First-principles data

At the PBE0 level, B on Si's site next to C on Si's site in alpha-quartz SiO2 (P3221) (remark: the host may rearrange around B_Si–C_Si(+1)) shows an Eb ((B_Si–C_Si) (q = +1) from B_Si (q = 0) + C_Si (q = +1), energy released on pairing) of 0.92 eV.

At the hybrid DFT (HSE06) level, copper at an interstitial site paired with an aluminum atom occupying a hafnium lattice site (Cuᵢ–Al_Hf) in monoclinic hafnium dioxide shows an Eb (Fermi energy at mid-gap, energy released on pairing) of 1.14 eV, an Eb (Fermi energy at the conduction band edge, energy released on pairing) of 0.32 eV and an Eb (neutral pair from neutral constituents, energy released on pairing) of 5.30 eV.

At the hybrid DFT (HSE06) level, S on C's site next to interstitial H in 4H-SiC (P63mc) (remark: S_C–H_i(+3) is lower with its parts further apart) shows an Eb (Fermi energy at the valence band edge, energy released on pairing) of -0.78 eV.

According to hybrid DFT (HSE06), a sulfur substitutional paired with a phosphorus substitutional (SSi–PSi) in diamond cubic silicon (Fd3̄m, No. 227) has an Eb ((P_Si–S_Si) (q = +1) from P_Si (q = +1) + S_Si (q = 0), energy released on pairing) of 1.23 eV and an Eb ((P_Si–S_Si) (q = 0) from P_Si (q = +1) + S_Si (q = 0) + e⁻, energy released on pairing) of 1.31 eV.